When tetragonal CdZrMg (#129) is calculated with DFT-PBEsol, the cell volume per atom is 21.1 Å3/atom.